Bi3AsS3 in P21/m, Ge substituting for As, 1 in 4; SCAN+rVV10 (remark: doubtful: it includes the strain energy of another functional's geometry); substitution energy: 1.05 eV
Zn<sub>3</sub>Zr in Pm-3m, substitutional Ta on the Zr site, 1 out of 8; MACE-MPA-0 (machine-learned potential); substitution energy: 0.79 eV
CrMo<sub>2</sub>W in F-43m, substitutional Sb on the Cr site, 1 out of 8; r2SCAN (remark: doubtful); substitution energy: 1.14 eV
tetragonal AlPt<sub>3</sub> in P4/mbm, substitutional Au on the Pt site (site 2 of 3), 1 out of 24; HSE06; substitution energy: 0.61 eV